Calculations on the (101̄1) facet of Mg₇In₂ in P3̄1m (slab thickness = 8.1 Å) with WC yield an average DOS within approximately ±0.2 eV of the Fermi level of 0.425 states/eV per atom.

Calculations on the (001) facet of Ag₄Cu in C2/m (slab thickness = 11.4 Å) with r²SCAN yield an average DOS within approximately ±0.2 eV of the Fermi level of 0.293 states/eV per atom.

Calculations on the (112̄0) facet of Ru₂CoAg in P3m1 (slab thickness = 4.0 Å) with GGA-PBEsol yield an average DOS within approximately ±0.2 eV of the Fermi level of 1.319 states/eV per atom, a spin polarization near the Fermi level of -19.36 % and a largest atomic spin magnetic moment of 1.776 μ_B.

With vdW-DF2, we obtain for the (101̄1) facet of hexagonal close-packed nickel (slab thickness = 9.4 Å) an average DOS within approximately ±0.2 eV of the Fermi level of 2.178 states/eV per atom, a spin polarization near the Fermi level of -85.67 % and a largest atomic spin magnetic moment of 0.722 μ_B.

Calculations on WRu₅ in P6̄2m with TM yield an average DOS within approximately ±0.2 eV of the Fermi level of 0.770 states/eV per atom.

With optB88-vdW, we obtain for the (112̄0) facet of TaMo₂CN₂ in P6̄m2 (slab thickness = 5.8 Å) an average DOS within approximately ±0.2 eV of the Fermi level of 0.574 states/eV per atom.

With GGA-PBEsol, we obtain for Zr₃Ti₃Ge₂Si in P6̄2m an average DOS within approximately ±0.2 eV of the Fermi level of 0.618 states/eV per atom, a G_Hill of 85.12 GPa, a Young's modulus E in the Hill approximation of 212.9 GPa, a C11 of 257.9 GPa, a C12 of 74.91 GPa and a C13 of 106.0 GPa.

With r²SCAN+rVV10, we obtain for Pt5Ni4Cu in P4/mmm an average DOS within approximately ±0.2 eV of the Fermi level of 0.899 states/eV per atom, a spin polarization near the Fermi level of -58.62 % and a largest atomic spin magnetic moment of 1.003 μ_B.

With HSE, we obtain for Co₃Pt₄Cu in P4/mmm (remark: doubtful: the cells may be in different spin or electronic states, so their differences needn't come from the stated change) an average DOS within approximately ±0.2 eV of the Fermi level of 0.432 states/eV per atom, a spin polarization near the Fermi level of -44.72 % and a largest atomic spin magnetic moment of 2.405 μ_B.

Calculations on the (010) facet of Sc₆Zn₅Sn in Cmmm (slab thickness = 21.3 Å) with LDA yield an average DOS within approximately ±0.2 eV of the Fermi level of 1.017 states/eV per atom.

Calculations on the (110) facet of Rh₅Al in P4/mmm (slab thickness = 7.7 Å) with HSE yield an average DOS within approximately ±0.2 eV of the Fermi level of 0.977 states/eV per atom.

With rev-vdW-DF2, we obtain for a sheet of Ni₂SnTe₂ in P6₃/mmc (1L) an average DOS within approximately ±0.2 eV of the Fermi level of 0.543 states/eV per atom.

Calculations on the (010) facet of WIrRh in P2₁/m (slab thickness = 8.7 Å) with r²SCAN yield an average DOS within approximately ±0.2 eV of the Fermi level of 1.037 states/eV per atom.

Calculations on the (001) surface of WAg in Cmme (9.3 Å film) with HSEsol yield an average DOS within approximately ±0.2 eV of the Fermi level of 0.470 states/eV per atom.

Calculations on the (001) facet of Ta₅Mo₂ in C2/m (slab thickness = 14.3 Å) with r²SCAN yield an average DOS within approximately ±0.2 eV of the Fermi level of 0.798 states/eV per atom.

With r²SCAN, we obtain for the (100) facet of Pd₈Al₂Sb in C2/m (slab thickness = 13.2 Å) an average DOS within approximately ±0.2 eV of the Fermi level of 0.372 states/eV per atom.

Calculations on the (112̄0) facet of NiNbP₂ in P6₃/mmc (slab thickness = 8.4 Å) with HSE12 yield an average DOS within approximately ±0.2 eV of the Fermi level of 0.241 states/eV per atom.

With HISS, we obtain for CuZn₂Al in Pmmn an average DOS within approximately ±0.2 eV of the Fermi level of 0.154 states/eV per atom.

With HISS+SOC, we obtain for the (100) surface of LaPdSb2 in P4/nmm (4.5 Å film) (remark: doubtful) an average DOS within approximately ±0.2 eV of the Fermi level of 0.346 states/eV per atom.

Calculations on the (101̄0) facet of ZrPo in P6₃/mmc (slab thickness = 9.8 Å) with GGA-PBEsol yield an average DOS within approximately ±0.2 eV of the Fermi level of 0.773 states/eV per atom.

Calculations on Pt₃Cu₄ in R3m with r²SCAN+D3(BJ) yield an average DOS within approximately ±0.2 eV of the Fermi level of 0.459 states/eV per atom.

Calculations on the (001) facet of Co₄PtNi₈ in C2/m (slab thickness = 10.2 Å) with GGA-PBEsol yield an average DOS within approximately ±0.2 eV of the Fermi level of 1.409 states/eV per atom, a spin polarization near the Fermi level of -75.66 % and a largest atomic spin magnetic moment of 1.985 μ_B.

Calculations on the (100) facet of SrIrCoB₂ in I4̄m2 (slab thickness = 7.5 Å) with BEEF-vdW (remark: doubtful) yield an average DOS within approximately ±0.2 eV of the Fermi level of 0.408 states/eV per atom.

Calculations on the (101) facet of V₅Pt₄Ni in P4/mmm (slab thickness = 10.5 Å) with BEEF-vdW yield an average DOS within approximately ±0.2 eV of the Fermi level of 1.265 states/eV per atom.

With GGA-PBEsol, we obtain for the (010) facet of HfTiNiSi₃ in Amm2 (slab thickness = 5.6 Å) an average DOS within approximately ±0.2 eV of the Fermi level of 1.006 states/eV per atom.

With mBEEF, we obtain for the (11-20) surface of CoNiCuAl2 in P3m1 (3.9 Å film) an average DOS within approximately ±0.2 eV of the Fermi level of 0.650 states/eV per atom.

Calculations on a (11-20) film of ZrAuGa (~9 Å thick, outermost Au replaced by Cu) with HSEsol yield an average DOS within approximately ±0.2 eV of the Fermi level of 0.560 states/eV per atom.

Calculations on the (100) surface of CoPt2Ni in I4/mmm (9.4 Å film) with HSE (remark: doubtful: the cells may be in different spin or electronic states, so their differences needn't come from the stated change) yield an average DOS within approximately ±0.2 eV of the Fermi level of 0.266 states/eV per atom, a spin polarization near the Fermi level of -12.70 % and a largest atomic spin magnetic moment of 2.539 μ_B.

With HSE03, we obtain for C40 titanium disilicide an average DOS within approximately ±0.2 eV of the Fermi level of 0.346 states/eV per atom.

Calculations on the (110) surface of YScPt2 in Fm-3m (4.8 Å film) with HSEsol (remark: doubtful) yield an average DOS within approximately ±0.2 eV of the Fermi level of 0.565 states/eV per atom.

With HSE, we obtain for the (110) facet of TiNiAl₂ in P4/mmm (slab thickness = 4.0 Å) an average DOS within approximately ±0.2 eV of the Fermi level of 0.248 states/eV per atom, a spin polarization near the Fermi level of -17.10 % and a largest atomic spin magnetic moment of 0.846 μ_B.

Calculations on RhCoNiAl₃ in P4mm with BEEF-vdW yield an average DOS within approximately ±0.2 eV of the Fermi level of 0.402 states/eV per atom, a spin polarization near the Fermi level of 16.34 % and a largest atomic spin magnetic moment of 0.499 μ_B.